Simulation summary

Calculations on the reaction AlH* + 2 F* → Al vacancy + AlHF2(g) at a top Al atom (originally bonded to 3 F and 3 O) on F-terminated α-Al2O3(0001) (10.2 F/nm²) (for a reconstructed variant of the surface, lateral cell area 1.37 nm²) with RPBE//r²SCAN+rVV10 (remark: not checked against measurements; a state may be metastable; the starting site has a lower form; the surface has many rebuilt forms, and lower ones may exist) yield an etch product desorption energy of 2.74 eV.

Calculations on the reaction Al(NMe2)2* + F* → Al vacancy + AlF(NMe2)2(g) at a top Al atom (originally bonded to 5 F) on amorphous-phase AlF3 (cell area 1.39 nm²) with RPBE//r²SCAN+rVV10 (remark: not checked against measurements; one site of one small amorphous model) yield an etch product desorption energy of 1.53 eV.

With ωB97M-V//r²SCAN+rVV10, we obtain for the reaction Hf(acnac)* + 3 F* → Hf vacancy + HfF3(acnac)(g) (acnac = 4-iminopent-2-en-2-olate) at a top Hf atom (originally bonded to already come out onto the surface, 6.3 Å from its site, and has 6 F) on m-HfO2(-111) fluorinated to 18.3 F per nm² (for a reconstructed variant of the surface, lateral cell area 1.31 nm²) (remark: not checked against measurements; the surface has many rebuilt forms, and lower ones may exist; the surface is metastable, as it has a lower form) an etch product desorption energy of 3.59 eV.